r2SCAN+rVV10 run on Y2SeCl2 (R-3m) finished: formation energy from the elements = -2.24 eV/atom
DFT-PBE run on CsNa2NbSe4 (I-42m) finished: crystal density = 3.54 g cm⁻³, formation energy ΔEcp relative to the most competing phases = 3 meV atom⁻¹, cohesive energy Ec = 3.59 eV/atom
DFT-r2SCAN run on Ag₂Cs₄F₁₃ (Cmmm) finished: crystal density = 4.47 g cm⁻³, formation energy ΔEcp relative to the most competing phases = 22 meV atom⁻¹, cohesive energy Ec = 2.95 eV/atom
DFT-r2SCAN run on NbBiK₂O₆ (Ima2) finished: formation energy from the elements = -2.00 eV/atom